DFT results

VASP (PBEsol) predicts that 4H-SiC, doped with 10^18.9 cm⁻³ Al, grown at 2100 °C with anion share 0.8 has a log₁₀(p/cm⁻³) of 18.16 and a supersaturation in energy terms of -1.26 eV.